When rhombohedral lithium bismuthate (#167) is calculated with DFT (PBEsol), the elastic stiffness c33 is 165.8 GPa, the elastic stiffness c44 is 78.91 GPa, the Poisson's ratio νH in the Hill approximation is 0.266, the polycrystalline P-wave velocity is 5.250 km/s, the S-wave velocity of the polycrystalline material is 2.965 km/s and the elastic Debye temperature θD is 428.9 K.

When 4H-zinc sulfide (initially P63mc, polymorph 2) is calculated with DFT (PBEsol), the elastic stiffness c33 is 144.6 GPa, the elastic stiffness c44 is 29.37 GPa and the ΔE relative to P63mc (form 1) is 0.44 meV atom⁻¹.

We ran DFT (PBE) on tetragonal HgMg2SeTe2 (#119) and found that its elastic stiffness c33 is 42.88 GPa, its elastic stiffness c44 is 19.34 GPa, its Poisson's ratio νH in the Hill approximation is 0.336, its polycrystalline P-wave velocity is 3.340 km/s, its S-wave velocity of the polycrystalline material is 1.659 km/s and its elastic Debye temperature θD is 173.7 K.

We ran DFT-LDA on GeSi11 (R3) and found that its elastic stiffness c33 is 214.4 GPa and its elastic stiffness c44 is 48.07 GPa.

We ran DFT (PBEsol) on tetragonal Rb2Hf2O5 (#123) and found that its elastic stiffness c33 is 107.9 GPa, its elastic stiffness c44 is 38.54 GPa, its Poisson's ratio νH in the Hill approximation is 0.296, its polycrystalline P-wave velocity is 4.737 km/s, its S-wave velocity of the polycrystalline material is 2.552 km/s and its elastic Debye temperature θD is 335.8 K.

When rhombohedral Ta3C2 (#160) is calculated with DFT (PBE), the elastic stiffness c33 is 467.4 GPa, the elastic stiffness c44 is 109.9 GPa, the Poisson's ratio νH in the Hill approximation is 0.286, the polycrystalline P-wave velocity is 5.556 km/s, the S-wave velocity of the polycrystalline material is 3.042 km/s and the elastic Debye temperature θD is 430.1 K.

We ran DFT-LDA on tetragonal Ba2ZrSnO6 (#123) and found that its elastic stiffness c33 is 333.0 GPa, its elastic stiffness c44 is 93.96 GPa, its Poisson's ratio νH in the Hill approximation is 0.238, its polycrystalline P-wave velocity is 6.707 km/s, its S-wave velocity of the polycrystalline material is 3.932 km/s and its elastic Debye temperature θD is 537.1 K.

When tetragonal Ir2Cu (#123) is calculated with DFT (PBEsol), the elastic stiffness c33 is 212.7 GPa and the elastic stiffness c44 is 160.0 GPa.

We ran DFT (PBE) on trigonal GaAlBAs3 (#156) and found that its elastic stiffness c33 is 182.6 GPa, its elastic stiffness c44 is 43.77 GPa, its Poisson's ratio νH in the Hill approximation is 0.234, its empirically estimated Vickers hardness is 7.329 GPa, its polycrystalline P-wave velocity is 5.557 km/s and its S-wave velocity of the polycrystalline material is 3.276 km/s.

When tetragonal ordered In0.5Ga0.5N (#115) is calculated with DFT-LDA, the elastic stiffness c33 is 235.3 GPa, the elastic stiffness c44 is 109.7 GPa, the Poisson's ratio νH in the Hill approximation is 0.303, the empirically estimated Vickers hardness is 11.65 GPa, the polycrystalline P-wave velocity is 6.342 km/s and the S-wave velocity of the polycrystalline material is 3.370 km/s.

We ran r2SCAN meta-GGA on tetragonal ordered Sc0.25In0.25Al0.5N (#123) and found that its elastic stiffness c33 is 370.2 GPa, its elastic stiffness c44 is 202.2 GPa, its Poisson's ratio νH in the Hill approximation is 0.215, its polycrystalline P-wave velocity is 9.020 km/s, its S-wave velocity of the polycrystalline material is 5.432 km/s and its elastic Debye temperature θD is 820.0 K.

We ran DFT (PBE) on tetragonal diindium pentatelluride (#87) and found that its elastic stiffness c33 is 47.09 GPa, its elastic stiffness c44 is 8.65 GPa, its Poisson's ratio νH in the Hill approximation is 0.165, its polycrystalline P-wave velocity is 2.270 km/s, its S-wave velocity of the polycrystalline material is 1.438 km/s and its elastic Debye temperature θD is 140.5 K.

When trigonal ordered Ge0.25Si0.75 (#156) is calculated with DFT (PBE), the elastic stiffness c33 is 192.7 GPa, the elastic stiffness c44 is 46.91 GPa, the Poisson's ratio νH in the Hill approximation is 0.209, the empirically estimated Vickers hardness is 8.913 GPa, the polycrystalline P-wave velocity is 7.212 km/s and the S-wave velocity of the polycrystalline material is 4.376 km/s.

When calcite-type GaBO3 (R-3c) is calculated with DFT (PBEsol), the elastic stiffness c33 is 272.0 GPa, the elastic stiffness c44 is 85.90 GPa, the Poisson's ratio νH in the Hill approximation is 0.275, the polycrystalline P-wave velocity is 8.350 km/s, the S-wave velocity of the polycrystalline material is 4.652 km/s and the elastic Debye temperature θD is 752.2 K.

We ran DFT (PBE) on tetragonal barium orthotitanate (#139) and found that its elastic stiffness c33 is 156.6 GPa, its elastic stiffness c44 is 43.30 GPa, its Poisson's ratio νH in the Hill approximation is 0.271, its polycrystalline P-wave velocity is 5.476 km/s, its S-wave velocity of the polycrystalline material is 3.070 km/s and its elastic Debye temperature θD is 405.4 K.

When tetragonal Ta3Al5 (#123) is calculated with DFT (PBE), the elastic stiffness c33 is 208.1 GPa, the elastic stiffness c44 is 96.21 GPa and the Poisson's ratio νH in the Hill approximation is 0.297.

When AgNO3 (R-3c) (on the lattice of NaNO3) is calculated with DFT-LDA, the elastic stiffness c33 is 66.41 GPa and the elastic stiffness c44 is 19.14 GPa.

We ran DFT (PBE) on tetragonal ordered Ba0.5Sr0.5HfO3 (#123) (at the lattice parameters of BaSrTi2O6) and found that its elastic stiffness c33 is 601.5 GPa, its elastic stiffness c44 is 93.89 GPa, its Poisson's ratio νH in the Hill approximation is 0.296, its polycrystalline P-wave velocity is 7.307 km/s, its S-wave velocity of the polycrystalline material is 3.932 km/s and its elastic Debye temperature θD is 560.6 K.

We ran PW91 on tetragonal Cd2ZnS3 (#119) and found that its elastic stiffness c33 is 81.86 GPa, its elastic stiffness c44 is 29.64 GPa, its Poisson's ratio νH in the Hill approximation is 0.345, its polycrystalline P-wave velocity is 4.479 km/s, its S-wave velocity of the polycrystalline material is 2.180 km/s and its elastic Debye temperature θD is 252.3 K.

We ran DFT (PBEsol) on CdZnS2 (R3m) and found that its elastic stiffness c33 is 123.2 GPa, its elastic stiffness c44 is 20.94 GPa, its Poisson's ratio νH in the Hill approximation is 0.342, its polycrystalline P-wave velocity is 4.666 km/s, its S-wave velocity of the polycrystalline material is 2.288 km/s and its elastic Debye temperature θD is 273.3 K.

When rhombohedral Mg2HfSiO6 (#146) is calculated with r2SCAN+D3(BJ), the elastic stiffness c33 is 247.5 GPa, the elastic stiffness c44 is 94.23 GPa, the Poisson's ratio νH in the Hill approximation is 0.251, the polycrystalline P-wave velocity is 7.255 km/s, the S-wave velocity of the polycrystalline material is 4.185 km/s and the elastic Debye temperature θD is 645.9 K.

We ran r2SCAN meta-GGA on trigonal lanthanum lutetium oxide (#156) (at the lattice parameters of LaScO3) and found that its elastic stiffness c33 is 195.2 GPa, its elastic stiffness c44 is 87.55 GPa, its Poisson's ratio νH in the Hill approximation is 0.374, its polycrystalline P-wave velocity is 5.222 km/s, its S-wave velocity of the polycrystalline material is 2.340 km/s and its elastic Debye temperature θD is 326.9 K.

When tetragonal Sr2HfPbO6 (#123) is calculated with DFT (PBEsol), the elastic stiffness c33 is 297.7 GPa and the elastic stiffness c44 is 61.82 GPa.

Experiment gives AlP (zincblende, F-43m) a Knoop hardness of 4.9 GPa. When wurtzite AlP (P63mc) is calculated with r2SCAN meta-GGA, the elastic stiffness c33 is 186.6 GPa, the elastic stiffness c44 is 41.10 GPa, the Poisson's ratio νH in the Hill approximation is 0.266, the empirically estimated Vickers hardness is 7.570 GPa, the polycrystalline P-wave velocity is 8.197 km/s and the S-wave velocity of the polycrystalline material is 4.628 km/s.